Calculated properties

[DFT (PBEsol)] Ta [Im-3m], at 8 GPa: a-axis length = 3.243 angstrom, theoretical density = 17.61 g/cm³, mean distance to the closest neighbouring atom = 2.809 angstrom, shortest Ta nearest-neighbour distance = 2.809 angstrom, longest Ta bond length in the first coordination shell = 2.809 angstrom, change in cell volume = -3.594 % [measured: Ta (Im-3m) at ambient pressure: density 16.69 g/cm³ (298 K); Ta (bcc, Im-3m) at ambient pressure: a = 3.3 Å (298 K)]
[DFT (PBEsol)] Mn3AgN [P-4m2, No. 115]: a-axis length = 3.909 angstrom, c-axis length = 3.791 angstrom, theoretical density = 8.219 g/cm³, mean distance to the closest neighbouring atom = 2.075 angstrom, shortest Ag nearest-neighbour distance = 2.674 angstrom, longest Ag bond length in the first coordination shell = 2.772 angstrom
[rev-vdW-DF2] CrSSe [P3m1, No. 156], -3% biaxial strain in the (0001) plane: a-axis length = 3.280 angstrom, c-axis length = 5.759 angstrom, theoretical density = 5.045 g/cm³, mean distance to the closest neighbouring atom = 2.359 angstrom, shortest Se nearest-neighbour distance = 2.492 angstrom, longest Se bond length in the first coordination shell = 2.492 angstrom
[PBE+D3(BJ)] NbWMo2S8 [P3m1, No. 156], +2% biaxial strain in the (0001) plane: a-axis length = 3.250 angstrom, c-axis length = 23.88 angstrom, theoretical density = 5.514 g/cm³, mean distance to the closest neighbouring atom = 2.431 angstrom, shortest W nearest-neighbour distance = 2.427 angstrom, longest W bond length in the first coordination shell = 2.427 angstrom
[r2SCAN meta-GGA] HfSn2SiO8 [Pmmm, No. 47], -2% biaxial strain in the (001) plane: a-axis length = 3.023 angstrom, unit-cell edge length b = 6.433 angstrom, c-axis length = 6.689 angstrom, theoretical density = 7.303 g/cm³, mean distance to the closest neighbouring atom = 1.927 angstrom, shortest Hf nearest-neighbour distance = 1.963 angstrom
[PBE+U] AgRh3Fe2O8 [R3m, No. 160]: a-axis length = 6.260 angstrom, c-axis length = 14.57 angstrom
[DFT (PBE)] Ta2CoB2 [P4/mbm, No. 127]: a-axis length = 5.788 angstrom, c-axis length = 3.357 angstrom
[r2SCAN meta-GGA] NbMoCN [P3m1], +0.5% uniaxial strain along [0001]: a-axis length = 2.952 angstrom, c-axis length = 5.565 angstrom, theoretical density = 8.495 g/cm³, mean distance to the closest neighbouring atom = 2.176 angstrom, shortest C nearest-neighbour distance = 2.151 angstrom, longest C bond length in the first coordination shell = 2.223 angstrom